Simulation summary

Crystal & Space group & System & Method & Result & observed \\
\hline
Ca3 Ga2 N4 & C2/c, monoclinic & - & r2SCAN & ρ 4.27 g/cc; ΔE vs. competing phases -36 meV per atom; cohesive energy per atom 4.39 eV per atom & density 4.211 g/cm³ (α, monoclinic, X-ray density) \\
Ga1 O6 Te1 Y1 & P$\bar{3}$1c, trigonal & - & r2SCAN & ρ 5.76 g/cc; ΔE vs. competing phases -14 meV per atom; cohesive energy per atom 5.17 eV per atom & - \\
Fe2 Ga3 Mn4 & I4/mmm, tetragonal & - & r2SCAN & ρ 7.36 g/cc; cohesive energy per atom 3.53 eV per atom; electronic DOS g(E$_{F}$) 0.518 per eV per atom & - \\
Cu1 Mg1 O7 P2 & P$\bar{1}$, triclinic & - & r2SCAN+U & ρ 3.69 g/cc; ΔE vs. competing phases -12 meV per atom & - \\
Co1 Ru1 Sc1 & Imma, orthorhombic & - & r2SCAN & ρ 7.54 g/cc; ΔE vs. competing phases 31 meV per atom; cohesive energy per atom 5.36 eV per atom; electronic DOS g(E$_{F}$) 0.49 per eV per atom & - \\
PrLuO3 & Pnma & - & r2SCAN+rVV10 & ρ 8.46 g/cc; ΔE vs. competing phases -15 meV per atom & - \\
B1 Fe5 Si2 & I4/mcm, tetragonal & - & r2SCAN & ρ 6.85 g/cc; ΔE vs. competing phases 45 meV per atom; cohesive energy per atom 5.08 eV per atom; electronic DOS g(E$_{F}$) 0.71 per eV per atom & - \\
Ba2N & R-3m & - & r2SCAN & ρ 4.49 g/cc; ΔE vs. competing phases -17 meV per atom; cohesive energy per atom 3.54 eV per atom; electronic DOS g(E$_{F}$) 0.59 per eV per atom & - \\
Ba1 Ga3 Rh2 & Cmcm, orthorhombic & - & r2SCAN & ρ 7.85 g/cc; ΔE vs. competing phases -23 meV per atom; cohesive energy per atom 4.28 eV per atom; electronic DOS g(E$_{F}$) 0.40 per eV per atom & - \\
Zr8O3N2 & R-3m & - & r2SCAN & ρ 6.97 g/cc; ΔE vs. competing phases 160 meV per atom; cohesive energy per atom 6.71 eV per atom; electronic DOS g(E$_{F}$) 0.43 per eV per atom & - \\
Ca2AuZn3 & Cm & - & r2SCAN & ρ 6.27 g/cc; ΔE vs. competing phases 10 meV per atom; cohesive energy per atom 2.48 eV per atom; electronic DOS g(E$_{F}$) 0.55 per eV per atom & - \\
anticotunnite Cs$_{2}$Se & - & - & r2SCAN+rVV10 & ρ 4.46 g/cc; ΔE vs. competing phases -177 meV per atom; cohesive energy per atom 2.74 eV per atom & Cs2Se (phase not stated): density 4.39 g/cm³ (pycnometric), cohesive energy 2.85 eV per atom (heats of formation) \\
In1 Mg2 O6 Sb1 & R3, rhombohedral & - & r2SCAN & ρ 5.66 g/cc; ΔE vs. competing phases -3 meV per atom; cohesive energy per atom 4.77 eV per atom & In1 Mg2 O6 Sb1 (rhombohedral Mg3TeO6 type, R-3): density 5.43 g/cm³ (X-ray density) \\
Nb1 Se3 Ta1 & P2$_{1}$/m, monoclinic & - & r2SCAN+rVV10 & ρ 8.41 g/cc; ΔE vs. competing phases 13 meV per atom; cohesive energy per atom 5.59 eV per atom; electronic DOS g(E$_{F}$) 0.32 per eV per atom & - \\
Na3MoN3 & Cc & - & r2SCAN & ρ 3.26 g/cc; ΔE vs. competing phases -57 meV per atom; cohesive energy per atom 3.86 eV per atom & - \\
AgInTeSe & Cc & - & r2SCAN+rVV10 & ρ 5.86 g/cc; ΔE vs. competing phases 7 meV per atom; cohesive energy per atom 3.16 eV per atom & - \\
Na2ZnSnS4 & I-4 & - & r2SCAN & ρ 3.03 g/cc; ΔE vs. competing phases 29 meV per atom; cohesive energy per atom 3.32 eV per atom & - \\
KNdTe2 & R-3m & - & r2SCAN+rVV10 & ρ 4.94 g/cc; ΔE vs. competing phases -133 meV per atom & - \\
Ba4 Nb25 O40 & P2/m, monoclinic & - & r2SCAN & ρ 6.48 g/cc; ΔE vs. competing phases 24 meV per atom; cohesive energy per atom 6.78 eV per atom; electronic DOS g(E$_{F}$) 0.17 per eV per atom & - \\
Al2 Si2 Y1 & P$\bar{3}$m1, trigonal & - & r2SCAN & ρ 3.31 g/cc; ΔE vs. competing phases -13 meV per atom; cohesive energy per atom 4.55 eV per atom; electronic DOS g(E$_{F}$) 0.31 per eV per atom & - \\
B3 Nb1 Ta1 & Cmcm, orthorhombic & - & r2SCAN & ρ 10.16 g/cc; ΔE vs. competing phases -4 meV per atom; cohesive energy per atom 7.41 eV per atom; electronic DOS g(E$_{F}$) 0.26 per eV per atom & - \\
B1 Co2 & I4/mcm, tetragonal & - & r2SCAN & ρ 8.29 g/cc; ΔE vs. competing phases 9 meV per atom; cohesive energy per atom 5.40 eV per atom; electronic DOS g(E$_{F}$) 0.41 per eV per atom & density 8100 kg/m³ \\
Li1 P1 & P2$_{1}$/c, monoclinic & - & r2SCAN & ρ 2.01 g/cc; ΔE vs. competing phases -8 meV per atom; cohesive energy per atom 3.09 eV per atom & density 2.022 g/cm³ (LiAs type, single crystal, X-ray density, X-ray diffraction) \\
double perovskite Ca$_{3}$WO$_{6}$ & - & - & r2SCAN+rVV10 & ρ 5.23 g/cc; ΔE vs. competing phases -50 meV per atom; cohesive energy per atom 6.32 eV per atom & - \\
Mg1 Zr8 & C2/m, monoclinic & - & r2SCAN & ρ 5.99 g/cc; ΔE vs. competing phases 34 meV per atom; cohesive energy per atom 5.22 eV per atom; electronic DOS g(E$_{F}$) 0.83 per eV per atom & - \\
ordered Mg$_{0.25}$Cd$_{0.25}$Zn$_{0.5}$Se & I$\bar{4}$2m, tetragonal & - & r2SCAN & ρ 4.84 g/cc; ΔE vs. competing phases 17 meV per atom; cohesive energy per atom 2.95 eV per atom & - \\
WMn2Ni9 & P4/mmm & - & r2SCAN & ρ 10.00 g/cc; ΔE vs. competing phases 18 meV per atom; cohesive energy per atom 4.83 eV per atom; electronic DOS g(E$_{F}$) 0.55 per eV per atom & - \\
Al3 Ru1 & P4$_{2}$/mnm, tetragonal & - & r2SCAN & ρ 4.38 g/cc; ΔE vs. competing phases 79 meV per atom; cohesive energy per atom 4.79 eV per atom & - \\
PbSb2O6-type SrSb2O6 & P-31m & - & r2SCAN+rVV10 & ρ 5.49 g/cc; ΔE vs. competing phases -86 meV per atom; cohesive energy per atom 4.87 eV per atom & - \\
Cr1 Mn2 O9 Pb2 & P$\bar{1}$, triclinic & - & r2SCAN+U & ρ 6.51 g/cc; ΔE vs. competing phases -6 meV per atom & - \\
Ca1 Ge2 O7 Zr1 & C2, monoclinic & - & r2SCAN & ρ 4.37 g/cc; ΔE vs. competing phases 5 meV per atom; cohesive energy per atom 5.90 eV per atom & - \\
Cu3 Na1 S3 & R$\bar{3}$m, rhombohedral & spin-restricted & r2SCAN & ρ 3.78 g/cc; cohesive energy per atom 3.44 eV per atom; electronic DOS g(E$_{F}$) 0.476 per eV per atom & - \\